{"formula": "β-Si3N4", "case": "started as P63", "xc": "PBE+D3(BJ)", "remark": "doubtful: it includes the strain energy of another functional's geometry", "relative energy E_rel (reference: P31c structure) [meV/atom]": -3.50}